Simulation summary

- α-tellurium dioxide (P4₁2₁2, #92), N interstitial defect: r²SCAN (remark: the spin is unsure; a lower state may be missing; this charge state isn't settled) N site-projected magnetic moment inside the PAW augmentation sphere, defect charge 0 0.38 μB
- cubic yttrium oxide, N atom occupying an O lattice site: r²SCAN (remark: the spin is unsure) N site-projected magnetic moment inside the PAW augmentation sphere, defect charge 0 0.53 μB